Simulation summary

The point defect C_O in rutile SnO2 (space group P4_2/mnm, tetragonal) (charge +3, spin 1/2, about C1 symmetry, nucleus: Sn with 4 O at 1.96 to 2.12 Å and 1 C at 2.18 Å, 2.18 Å from the atom with the most spin) was studied in PBEsol on HSE06 geometries (remark: this charge is never the stable one; a lower, rearranged state exists), where its local spin population from Voronoi analysis equals 0.067 electrons.